Computed values

An O atom (bonded to 1 In, 2 Ga and 1 Zn; 2.87 Å from the defect) at an O vacancy holding one H (charge +1; as H on metal; the missing O was bonded to 1 In, 1 Ga and 1 Zn; nearest metals Ga at 1.8 Å, Zn at 2.0 Å, In at 2.5 Å, Zn at 3.3 Å and In at 3.8 Å) in amorphous 5:1:6 indium-gallium-zinc oxide was studied in r2SCAN (remark: not checked against measurements; a learned potential made the glass; without the cell's charged background, about 0.2 eV higher per unit of positive charge; with the core hole its sign may differ), where its initial-state O 1s binding-energy shift (relative to its element's mean in the defect-free film) equals 0.83 eV and its initial-state O 1s binding-energy shift (relative to the same atom without the defect) equals 0.03 eV. Within r2SCAN, an O atom (bonded to 1 In and 2 Ga; 3.10 Å from the defect) at interstitial H (charge -1; as H on metal; nearest metals Ga at 1.6 Å, Zn at 1.8 Å, Ga at 3.0 Å, Zn at 3.2 Å and Ga at 3.3 Å) in a-InGaZnO4 at a low density of 5.24 g/cm³ (remark: not checked against measurements; a learned potential made the glass; usually not the lowest form at this charge; without the cell's charged background, about 0.2 eV higher per unit of positive charge; with the core hole its sign may differ) is found to have an initial-state O 1s binding-energy shift (relative to its element's mean in the defect-free film) of 0.15 eV and an initial-state O 1s binding-energy shift (relative to the same atom without the defect) of 0.13 eV.